Calculated properties

4H-SiC, (Sc(Si)–O(C)) defect complex, hk configuration, C(h) and Si(k) sites, total magnetic moment 0 μ_B for q = +1 and 1 μ_B for q = 0; HISS (remark: from an extrapolated curve; such values missed their lab check); relaxation energy (charge 0, from the geometry of charge +1): 1.19 eV; Huang Rhys factor (charge 0, from the geometry of charge +1): 27
monoclinic InGaZnO4 (space group P2/m), (Vac(Ga)–Hf(In)) defect complex, cation-ordered model, 6-fold O-coordinated In site, mean neighbour distance 2.19 Å, spin moment 1 μB at charge +1 and 2 μB at charge 0, higher-energy local minimum at charge +1; HSE06 (remark: may be a broken-symmetry spin state; one charge is never the lowest (negative U); from an extrapolated curve; such values missed their lab check); relaxation energy (charge +1, from the geometry of charge 0): 0.80 eV; Huang Rhys factor (charge +1, from the geometry of charge 0): 26
β-Si3N4, (Vac(N)–C(Si)) defect complex, N site in a shell of 3 Si, mean radius 1.73 Å, charge states +3 and +2 with net moments of 0 μB and 1 μB respectively; r²SCAN (remark: one charge is never the lowest (negative U); from an extrapolated curve; such values missed their lab check); relaxation energy (charge +3, from the geometry of charge +2): 1.80 eV; Huang Rhys factor (charge +3, from the geometry of charge +2): 59
ordered Hf0.5Zr0.5O2 (space group Pc), Au(Hf) defect, μ_tot(q = -4) = 1 μB, μ_tot(q = -5) = 0 μB, q = -4 in a metastable atomic configuration; HSE06 (remark: one charge is never the lowest (negative U); it has rearranged away from the named sites; an unsure charge correction; such values missed their lab check); relaxation energy (charge -4, from the geometry of charge -5): 1.04 eV; Huang Rhys factor (charge -4, from the geometry of charge -5): 40; effective phonon energy (charge -4, along the -4/-5 configuration coordinate): 21 meV; relaxation energy (charge -5, from the geometry of charge -4): 1.10 eV; Huang Rhys factor (charge -5, from the geometry of charge -4): 41; effective phonon energy (charge -5, along the -4/-5 configuration coordinate): 22 meV
zinc-blende GaAs (space group F-43m), Ga on As's site next to a vacancy of As, net spin 1 μB at charge -2 and 0 μB at charge -3, in a metastable form at charge -2; DD-r2SCAN (remark: one charge is never the lowest (negative U); the same atoms are lower as another defect; such values missed their lab check); relaxation energy (charge -2, from the geometry of charge -3): 0.15 eV; Huang Rhys factor (charge -2, from the geometry of charge -3): 11; effective phonon energy (charge -2, along the -2/-3 configuration coordinate): 13 meV; relaxation energy (charge -3, from the geometry of charge -2): 0.20 eV; Huang Rhys factor (charge -3, from the geometry of charge -2): 13; effective phonon energy (charge -3, along the -2/-3 configuration coordinate): 15 meV
monoclinic ZrO2 (space group P21/c), Cd on Zr's site, net spin 1 μB at charge +1 and 0 μB at charge 0; HISS (remark: the same atoms are lower as another defect; such values missed their lab check); relaxation energy (charge +1, from the geometry of charge 0): 1.38 eV; Huang Rhys factor (charge +1, from the geometry of charge 0): 35; effective phonon energy (charge +1, along the +1/0 configuration coordinate): 35 meV; relaxation energy (charge 0, from the geometry of charge +1): 1.45 eV; Huang Rhys factor (charge 0, from the geometry of charge +1): 34; effective phonon energy (charge 0, along the +1/0 configuration coordinate): 38 meV
tetragonal rutile SnO2, S(O) defect, μ_tot(q = +2) = 0 μB, μ_tot(q = +1) = 1 μB, q = +2 in a metastable atomic configuration; HISS (remark: one charge is never the lowest (negative U); a lower electronic state was found; from an extrapolated curve; such values missed their lab check); relaxation energy (charge +1, from the geometry of charge +2): 3.28 eV
orthorhombic Si2N2O (space group Cmc2_1), P(Si) defect, μ_tot(q = -2) = 1 μB, μ_tot(q = -3) = 0 μB, q = -2 in a metastable atomic configuration; HISS (remark: it has rearranged away from the named sites; one charge is never the lowest (negative U); such values missed their lab check); relaxation energy (charge -2, from the geometry of charge -3): 1.01 eV; Huang Rhys factor (charge -2, from the geometry of charge -3): 23; effective phonon energy (charge -2, along the -2/-3 configuration coordinate): 37 meV; relaxation energy (charge -3, from the geometry of charge -2): 1.10 eV; Huang Rhys factor (charge -3, from the geometry of charge -2): 22; effective phonon energy (charge -3, along the -2/-3 configuration coordinate): 42 meV
alpha-quartz SiO2 (space group P3221), Ge on Si's site next to a vacancy of O, net spin 0 μB at charge +2 and 1 μB at charge +1; r²SCAN (remark: one charge is never the lowest (negative U); an unsure charge correction; such values missed their lab check); relaxation energy (charge +2, from the geometry of charge +1): 1.88 eV; relaxation energy (charge +1, from the geometry of charge +2): 3.02 eV
theta-Al2O3 (space group C2/m), N(O) defect, O site in a shell of 3 Al, mean radius 1.83 Å, charge states +3 and +2 with net moments of 0 μB and 1 μB respectively; HISS (remark: it has rearranged away from the named sites; the same atoms are lower as another defect; a lower electronic state was found; such values missed their lab check); relaxation energy (charge +3, from the geometry of charge +2): 2.25 eV; relaxation energy (charge +2, from the geometry of charge +3): 5.70 eV
zinc-blende GaP (space group F-43m), Vac(Ga) defect, spin-polarized, total moment 2 μB at charge state -1 and 1 μB at charge state -2; HSE06 (remark: such values missed their lab check); relaxation energy (charge -1, from the geometry of charge -2): 0.19 eV; Huang Rhys factor (charge -1, from the geometry of charge -2): 11; effective phonon energy (charge -1, along the -1/-2 configuration coordinate): 15 meV; relaxation energy (charge -2, from the geometry of charge -1): 0.23 eV; Huang Rhys factor (charge -2, from the geometry of charge -1): 13; effective phonon energy (charge -2, along the -1/-2 configuration coordinate): 17 meV
A-La2O3, Si(La) defect, μ_tot(q = 0) = 1 μB, μ_tot(q = -1) = 0 μB, q = -1 in a metastable atomic configuration; HISS (remark: one charge is never the lowest (negative U); depends on the cell's size; from an extrapolated curve; such values missed their lab check); relaxation energy (charge -1, from the geometry of charge 0): 0.68 eV; Huang Rhys factor (charge -1, from the geometry of charge 0): 20